Calculated properties

crystal  symmetry  system  theory  remark  result
NbWGe2Si2  C2/m  -  PET-MAD-S 1.6 (machine-learned potential)  -  volume 14.8 Å3/atom
tin(IV) oxide  Pbca  (001) plane strained biaxially by +0.5%  DFT-r2SCAN  -  strain energy Es 0.641 meV per atom; mean in-plane normal stress in the tension-positive convention 1.842 GPa
ordered Ti0.2Zr0.8  I4/m  -  HSEsol  -  frequency of the lowest Γ-point optical mode (negative values denote imaginary frequencies) 83.36 cm-1
WRhAl  P3112  -  r2SCAN+D3(BJ)+SOC  -  calculated energy gap 0.00 eV
CaPbCdO2Cl2  Cm  -  DFT-HSE06  -  average electron effective mass 0.84 m0
zinc aluminum selenide  P-42m  uniaxial [110] strain of -0.75%  PBEsol+U  -  frequency of the lowest Γ-point optical mode (negative values denote imaginary frequencies) 80.56 cm-1; average ε∞ 6.617; n∞ (orientational average) 2.572
wolframite-type gallium orthotantalate  -  -  DFT-r2SCAN  -  formation energy -2.69 eV/atom
Mg3Sb2O8  R-3m  -  r2SCAN+rVV10  -  average electron effective mass 0.33 m0
Ge3Si2C3  Fmm2  -  MS2  -  formation energy 0.34 eV/atom
GeSbAs2  Cm  -  SG4  doubtful: it relaxed to a cell whose proportions differ from the given one's by over 8%  density of electronic states g(E) within roughly 0.2 eV on either side of the Fermi level 0.429 states/eV per atom; mean magnitude of the group velocity on the Fermi surface 9.956 10⁵ m/s
HfNbN  Pmn21  -  DFT-r2SCAN  -  formation energy -1.22 eV/atom
InGaSSe2  Cc  -  DFT-PBEsol  doubtful  average ε∞ 7.646; n∞ (orientational average) 2.765
B2Al4P5As  P3m1  -  N12  -  volume 17.3 Å3/atom
InCu  Pmma  -  mBEEF  doubtful: it includes the strain energy of another functional's geometry  formation energy 0.06 eV/atom
CaCo2SiGa  I4mm  -  DFT-HSE06  -  calculated energy gap 0.00 eV
WSTe  P-3m1  +2.4% (0001) biaxial strain, out-of-plane dimension fixed  rev-vdW-DF2  -  calculated energy gap 0.22 eV